Li2Sb (P-62c), r2SCAN structure / PBEsol + Boltzmann transport with a constant mean free path (remark: not checked against measurements) / transverse ordinary magnetoresistance Δρ/ρ$_0$ (three-axis mean, B × mean free path = 100 T·nm): 1.8 % / transverse ordinary magnetoresistance Δρ/ρ$_0$ (three-axis mean, B × mean free path = 1000 T·nm): 50 % / longitudinal orbital MR (three-axis average, field × mean free path = 100 T nm): 0.85 % / longitudinal orbital MR (three-axis average, field × mean free path = 1000 T nm): 20 %
aqueous-phase reaction of F⁻ with Si(SiH$_3$)$_2$(OH)-SiH$_3$ (Si cluster model) that breaks the Si-Si bond, 3 additional explicit H₂O, etchant at 1 mol L⁻¹, alternative pathway (associative) rather than the lowest found / LC-ωPBE-D3(BJ)/SMD//B3LYP-D4 (remark: this method missed its lab check; rough, as a constrained structure stands in for a saddle) / effective activation Gibbs energy at 25 °C (maximum rise above the lowest preceding minimum, reactants included): 94.2 kJ mol⁻¹
reaction MoH2(Cp)* → MoH(Cp)* + H* on Mo(111) / RPBE//rev-vdW-DF2 (remark: this method puts whole depositions too far uphill) / energy of reaction with all species adsorbed separately: -0.15 eV
GaN, Os-on-Ga substitution, net spin moment: 2 μB for charge +3, 1 μB for charge +2 / r2SCAN (remark: from an extrapolated curve; such barriers missed their lab check, and real ones can be far lower) / E$_b$,n (classical, CC diagram, q = +3 before capture): 1.98 eV
hexagonal La$_2$O$_3$ (P$\bar{3}$m1), Mn-on-La substitution, net spin moment: 2 μB for charge +4, 1 μB for charge +3 / r2SCAN (remark: the spin is unsure; may be a broken-symmetry spin state; one charge would lose its carrier to a band; the host also self-traps holes; such barriers missed their lab check, and real ones can be far lower) / classical hole trapping barrier from configuration-coordinate potential energy curves, defect charge +3 before capture: 0.30 eV
HF-mediated Si–O bond scission in the SiO$_2$ model cluster Si(OSiH$_3$)$_2$F-OSiH$_3$ in water, 3 additional explicit H₂O, etchant at 1 mol L⁻¹, alternative pathway (associative) rather than the lowest found / ωB97M-V/C-PCM//B3LYP-D4 (remark: this method missed its lab check) / effective activation Gibbs energy at 25 °C (maximum rise above the lowest preceding minimum, reactants included): 52.9 kJ mol⁻¹
metal-insulator-metal stack (amorphous HfO$_2$, TiN(001) electrodes, O excess of 5.2 atoms/nm²), added Al atom (bonded to 5 O at 1.76 to 1.92 Å; 3.1 Å into the amorphous HfO2 from the electrode's outer plane) at Al on Hf's site (3.1 Å into the amorphous HfO2 from the electrode's outer plane) in a stack / r2SCAN (remark: one small model of the interface; the stack has a lower, rebuilt form; includes a wider rearrangement of the stack) / ground-state Bader charge of Al: 2.60 e / electron gain Δn at the core-hole site (bands within ~1 eV of E$_F$): 0.00
quartz-type GeO$_2$, B-on-Ge substitution, Q = +1, S = 1, ~C1 / PBEsol on HSE06 geometries (remark: a lower, rearranged state exists) / total spin-up minus spin-down population of the B atoms: -0.02 electrons / total spin-up minus spin-down population of the Ge atoms: -0.02 electrons / total spin-up minus spin-down population of the O atoms: 2.05 electrons
amorphous Si3N4 with 4.3 NH2 and 4.3 NH per nm², reaction Ru(dmbd)(CO)3 → Ru(dmbd)(CO)2* + CO (Ru(dmbd)(CO)3 = tricarbonyl(2,3-dimethylbutadiene)ruthenium) at a full inhibitor layer of acetic acid (bound by AcOH + NH2* → C2H3O2* + NH3; 4.3 per nm²), less one molecule per cell,, 1.16 nm² cell / optB88-vdW//r²SCAN+rVV10 (remark: not checked against measurements; its edge-sharing tetrahedra may be unusually reactive; one patch of a glass that a learned potential made; the separated products may be too high; the slab has a lower form) / reaction energy from the separated reactants to the separated products: 0.42 eV
gas-phase ion-pair formation e⁻ + LaH(NHMe)2 → La(NHMe)2⁺ (rearranged) + H⁻ + e⁻ / CCSD(T)//ωB97X-D3(BJ) (remark: not checked against measurements) / thermochemical threshold E$_{th}$(0 K): 6.81 eV
missing oxygen atom in amorphous In-Ga oxide with an In-to-Ga atomic ratio of 1:5, 180-atom cell, configuration 7 / HISS (remark: a learned potential made the glass; not checked against measurements) / E$_c$ − E(+2/0), lowest-energy site for each charge state: 0.30 eV
Al(CH3)2Cl2 adsorbed on Al/Ir-terminated IrAl(110) / rev-vdW-DF2 (remark: some starts fell apart, so it may be short-lived) / nearest-neighbour Al_ads–Ir_surf distance: 2.54 Å / minimum Al-Al bond length between adsorbate and surface: 2.90 Å / nearest-neighbour C_ads–Ir_surf distance: 2.25 Å / nearest-neighbour C_ads–Al_surf distance: 2.46 Å / nearest-neighbour Cl_ads–Ir_surf distance: 2.51 Å / longest Al–C bond in the adsorbed species: 2.47 Å